Calculations on a neutral N-on-C antisite (next to 6 Hf) in Hf3Zr2C2N3 (Cm) (30-atom cell, from the pure elements) with DFT (PBEsol) yield an E_f of -1.69 eV.

Calculations on monoclinic ordered In0.6Al0.2Ga0.2P0.4As0.6 (No. 6) with MGGAC yield an electron effective mass of 0.15 m₀.

Calculations on rhombohedral Eu2PI (11-20) (No. 166) (8.5 Å film) with HSE06 hybrid DFT (remark: doubtful: it includes the strain energy of another functional's geometry) yield a surface energy σ of 0.66 J/m².

With r2SCAN meta-GGA, we obtain for a neutral P vacancy (site 3 of 3) in orthorhombic ordered GaP0.75As0.125Sb0.125 (No. 38) (32-atom cell) an average outward displacement of the defect's nearest neighbors of -0.076 angstrom and a maximum atomic displacement in the host lattice of 0.409 angstrom.

Calculations on an In atom occupying a Zn lattice site (site 3 of 3) in monoclinic ordered Mg0.375Cd0.25Zn0.375O (No. 6) (1 in 6) with DFT (PBEsol) yield a substitutional energy of 0.15 eV.

Calculations on the (001) surface of BaAg2GeS4 (I222) (4.0 Å film) with HLE17 yield a calculated minimum direct band gap of 2.609 eV.

With PET-MAD-S 1.6+D3(BJ) (machine-learned potential), we obtain for rhombohedral H3SBr (No. 160) (remark: doubtful: it relaxed to a cell whose proportions differ from the given one's by over 8%) a bulk modulus B of 16 GPa.

Calculations on a Bi atom occupying a Sn lattice site (site 7 of 8) in monoclinic ordered Sn0.5Ge0.1875Si0.3125 (No. 6) (1 in 16) with HSE06 hybrid DFT (remark: doubtful: it includes the strain energy of another functional's geometry) yield a substitutional energy of 0.78 eV.